Computed values

an O vacancy in amorphous InGaZnO4, Fermi level at the conduction band minimum, against ½O2 / DFT-HSE06 (remark: a learned potential made the glass; not checked against measurements) / σ(E<sub>f</sub>,min + E<sub>m</sub>,LR) over samples, q = +2 0.18 eV
oxygen vacancy (V_O) in amorphous indium zinc oxide with In:Zn = 2:1, Fermi level at the conduction band minimum, against ½O2 / DD-PBE0 (remark: a learned potential made the glass; not checked against measurements) / σ(E<sub>f</sub>,min + E<sub>m</sub>,LR) over samples, q = +2 0.17 eV
H at an interstitial site in amorphous In-Ga-Zn oxide (In:Ga:Zn = 3:1:1 at. ratio), Fermi level at the conduction band minimum, against ½H2 / HSE06 (relaxed in HSE06) (remark: a learned potential made the glass; the activation energy is too high, to judge by measurements) / σ(E<sub>f</sub>,min + E<sub>m</sub>,LR) over samples, q = +1 0.13 eV
oxygen vacancy (V_O) in amorphous indium zinc oxide with In:Zn = 1:1, Fermi level at the conduction band minimum, against ½O2 / HSE06 (relaxed in HSE06) (remark: a learned potential made the glass; not checked against measurements) / σ(E<sub>f</sub>,min + E<sub>m</sub>,LR) over samples, q = +2 0.26 eV
oxygen vacancy (V_O) in amorphous indium gallium oxide with In:Ga = 1:5, Fermi level at the conduction band minimum, against ½O2 / HISS (remark: a learned potential made the glass; not checked against measurements) / σ(E<sub>f</sub>,min + E<sub>m</sub>,LR) over samples, q = +2 0.19 eV
O-vacancy defect in a-In-Ga-Zn-O of metal composition In:Ga:Zn = 5:1:6 (atomic), Fermi level at the conduction band minimum, against ½O2 / DFT-HSE06 (remark: a learned potential made the glass; not checked against measurements) / σ(E<sub>f</sub>,min + E<sub>m</sub>,LR) over samples, q = +2 0.30 eV
an O vacancy in amorphous In-Ga-Zn oxide (In:Ga:Zn = 1:2:1), Fermi level at the conduction band minimum, against ½O2 / DFT-r2SCAN (remark: a learned potential made the glass; not checked against measurements) / σ(E<sub>f</sub>,min + E<sub>m</sub>,LR) over samples, q = +2 0.34 eV
interstitial hydrogen in amorphous gallium zinc oxide (Ga:Zn = 1:5), Fermi level at the conduction band minimum, against ½H2 / DD-PBE0 (remark: a learned potential made the glass; the activation energy is too high, to judge by measurements) / σ(E<sub>f</sub>,min + E<sub>m</sub>,LR) over samples, q = +1 0.10 eV
oxygen vacancy (V_O) in amorphous gallium zinc oxide with Ga:Zn = 2:1, Fermi level at the conduction band minimum, against ½O2 / HSE06 (relaxed in HSE06) (remark: a learned potential made the glass; not checked against measurements) / σ(E<sub>f</sub>,min + E<sub>m</sub>,LR) over samples, q = +2 0.14 eV
O-vacancy defect in a-In-Ga-Zn-O of metal composition In:Ga:Zn = 4:2:3 (atomic), Fermi level at the conduction band minimum, against ½O2 / DFT-r2SCAN (remark: a learned potential made the glass; not checked against measurements) / σ(E<sub>f</sub>,min + E<sub>m</sub>,LR) over samples, q = +2 0.19 eV
interstitial hydrogen in amorphous indium zinc oxide (In:Zn = 1:2), Fermi level at the conduction band minimum, against ½H2 / DFT-r2SCAN (remark: a learned potential made the glass; the activation energy is too high, to judge by measurements) / σ(E<sub>f</sub>,min + E<sub>m</sub>,LR) over samples, q = +1 0.07 eV
O-vacancy defect in a-In-Ga-Zn-O of metal composition In:Ga:Zn = 1:1:2 (atomic), Fermi level at the conduction band minimum, against ½O2 / DD-PBE0 (remark: a learned potential made the glass; not checked against measurements) / σ(E<sub>f</sub>,min + E<sub>m</sub>,LR) over samples, q = +2 0.19 eV
interstitial hydrogen in amorphous indium zinc oxide (In:Zn = 1:3), Fermi level at the conduction band minimum, against ½H2 / DD-PBE0 (remark: a learned potential made the glass; the activation energy is too high, to judge by measurements) / σ(E<sub>f</sub>,min + E<sub>m</sub>,LR) over samples, q = +1 0.12 eV
oxygen vacancy (V_O) in amorphous indium gallium oxide with In:Ga = 3:1, Fermi level at the conduction band minimum, against ½O2 / DFT-HSE06 (remark: a learned potential made the glass; not checked against measurements) / σ(E<sub>f</sub>,min + E<sub>m</sub>,LR) over samples, q = +2 0.24 eV
oxygen vacancy (V_O) in amorphous gallium zinc oxide with Ga:Zn = 1:1, Fermi level at the conduction band minimum, against ½O2 / HISS (remark: a learned potential made the glass; not checked against measurements) / σ(E<sub>f</sub>,min + E<sub>m</sub>,LR) over samples, q = +2 0.23 eV
H at an interstitial site in amorphous In-Ga-Zn oxide (In:Ga:Zn = 2:1:2 at. ratio), Fermi level at the conduction band minimum, against ½H2 / DFT-HSE06 (remark: a learned potential made the glass; the activation energy is too high, to judge by measurements) / σ(E<sub>f</sub>,min + E<sub>m</sub>,LR) over samples, q = +1 0.13 eV